Calculated properties

RPBE on rescaled r²SCAN geometries predicts that the Al_Mo-H_i pair in Mo (molybdenum) [Im-3m, #229] (supercell of 108 sites, pair distance 3.62 Å, 1 shared host neighbour, H with 4 neighbouring Mo) (remark: not checked against measurements) has an E_b (positive if bound) of 0.041 eV.